First-principles data

We ran r²SCAN on monoclinic FeCrO2(OH)2 (P21/c) and found that its mass per unit volume is 4.57 g/cm3, its ΔE vs. competing phases is 24 meV per atom and its cohesive energy (E_coh) is 4.69 eV/atom.

When HfNCl (R-3m) is calculated with r2SCAN+rVV10, the mass per unit volume is 7.46 g/cm3, the ΔE vs. competing phases is -159 meV per atom and the cohesive energy (E_coh) is 6.46 eV/atom.

We ran r²SCAN on hexagonal ZrRu6P4 (P-6m2) and found that its mass per unit volume is 9.08 g/cm3, its ΔE vs. competing phases is 12 meV per atom, its cohesive energy (E_coh) is 5.96 eV/atom and its density of states at the Fermi level is 0.36 per eV per atom.

We ran r2SCAN+rVV10 on RbMnSb (P4/nmm) and found that its mass per unit volume is 4.68 g/cm3, its ΔE vs. competing phases is -103 meV per atom and its cohesive energy (E_coh) is 2.89 eV/atom.

When MnCo4Al3 (Im-3m) is calculated with r²SCAN, the mass per unit volume is 6.82 g/cm3, the ΔE vs. competing phases is 22 meV per atom, the cohesive energy (E_coh) is 4.54 eV/atom and the density of states at the Fermi level is 0.44 per eV per atom.

When hexagonal Gd2PtAs2 (P63/mmc) is calculated with r²SCAN, the mass per unit volume is 9.64 g/cm3, the ΔE vs. competing phases is 8 meV per atom, the cohesive energy (E_coh) is 5.40 eV/atom and the density of states at the Fermi level is 0.24 per eV per atom.

When rhombohedral RbLu3O5 (R3m) is calculated with r2SCAN+rVV10, the mass per unit volume is 8.79 g/cm3 and the cohesive energy (E_coh) is 6.62 eV/atom.

We ran r²SCAN on HfCuAl (Cmcm) and found that its mass per unit volume is 9.43 g/cm3, its cohesive energy (E_coh) is 5.02 eV/atom and its density of states at the Fermi level is 0.52 per eV per atom.

When Y2MgSe4 spinel is calculated with r2SCAN+rVV10, the mass per unit volume is 4.42 g/cm3 and the cohesive energy (E_coh) is 5.02 eV/atom.

When monoclinic LiMg2MnO4 (C2/c) is calculated with GGA-PBE, the mass per unit volume is 3.87 g/cm3, the ΔE vs. competing phases is 73 meV per atom and the cohesive energy (E_coh) is 4.83 eV/atom.

We ran r2SCAN+rVV10 on tetragonal TlAcTe2 (P4/mmm) and found that its mass per unit volume is 8.26 g/cm3, its cohesive energy (E_coh) is 4.01 eV/atom and its density of states at the Fermi level is 0.028 per eV per atom.

We ran r2SCAN+rVV10 on LiOH·3H2O (P1) and found that its mass per unit volume is 1.50 g/cm3 and its cohesive energy (E_coh) is 3.64 eV/atom.

In the lab, NbO2 (I41/a) shows a density of 5.9 g/cm³ (single crystal, 293 K). In the lab, NbO2 (tetragonal, I41/a) shows a cohesive energy of 6.9272 eV per atom (0 K). When hexagonal niobium dioxide (NbO2) (P63/mmc) (ISPIN = 1) is calculated with r²SCAN, the mass per unit volume is 5.47 g/cm3, the cohesive energy (E_coh) is 6.45 eV/atom and the density of states at the Fermi level is 0.71 per eV per atom.

When trigonal Pt9B (P-31m) is calculated with r²SCAN, the mass per unit volume is 20.01 g/cm3, the ΔE vs. competing phases is 31 meV per atom, the cohesive energy (E_coh) is 5.79 eV/atom and the density of states at the Fermi level is 1.15 per eV per atom.

When cubic Lu4Bi3 (I-43d) is calculated with r²SCAN, the mass per unit volume is 11.35 g/cm3, the cohesive energy (E_coh) is 4.14 eV/atom and the density of states at the Fermi level is 0.497 per eV per atom.

When monoclinic Na5InS4 (C2) is calculated with r²SCAN, the mass per unit volume is 2.39 g/cm3 and the cohesive energy (E_coh) is 3.15 eV/atom.

When tetragonal VCr2P (I-4) is calculated with GGA-PBE, the mass per unit volume is 6.38 g/cm3, the ΔE vs. competing phases is 37 meV per atom, the cohesive energy (E_coh) is 4.73 eV/atom and the density of states at the Fermi level is 1.04 per eV per atom.

We ran r2SCAN+rVV10 on tetragonal SrCrO2 (P4/mmm) and found that its mass per unit volume is 5.33 g/cm3 and its cohesive energy (E_coh) is 5.43 eV/atom.

When tetragonal CrZrF6 (I4/mmm) is calculated with r2SCAN+rVV10, the mass per unit volume is 3.10 g/cm3, the ΔE vs. competing phases is 95 meV per atom and the cohesive energy (E_coh) is 5.39 eV/atom.

When orthorhombic CaNiGe (Pnma) is calculated with r²SCAN, the mass per unit volume is 5.33 g/cm3, the ΔE vs. competing phases is 47 meV per atom, the cohesive energy (E_coh) is 4.08 eV/atom and the density of states at the Fermi level is 0.63 per eV per atom.

We ran r2SCAN+U on tetragonal Ra3BiMnF5 (P4/nmm) and found that its mass per unit volume is 7.14 g/cm3 and its ΔE vs. competing phases is -34 meV per atom.

We ran r2SCAN+U+rVV10 on orthorhombic WI2Br2 (Cmmm) and found that its mass per unit volume is 5.98 g/cm3 and its ΔE vs. competing phases is 84 meV per atom.

When triclinic PbHgMoO5 (P-1) is calculated with r²SCAN, the mass per unit volume is 7.84 g/cm3 and the cohesive energy (E_coh) is 4.41 eV/atom.

When Hf6RuSb2 (P-62m) is calculated with r²SCAN, the mass per unit volume is 12.45 g/cm3, the ΔE vs. competing phases is 13 meV per atom, the cohesive energy (E_coh) is 6.05 eV/atom and the density of states at the Fermi level is 0.64 per eV per atom.